{"compound": "α-cristobalite SiO₂(101) slab bearing 4.9 single silanols (≡Si-OH) per square nanometer of surface", "system": "band of the O-H stretch of weakly hydrogen-bonded OH bonded to Si (the higher in wavenumber of 2 such; one mode per cell) at the reacting site before the step O-H* + Ir(MeCp)(chd) → O-Ir(chd)* + MeCpH (chd = 1,3-cyclohexadiene), 1.6 nm² supercell", "method": "rev-vdW-DF2", "remark": "not checked against measurements", "IIR per cell (E ⊥ surface) [km/mol]": 2.8}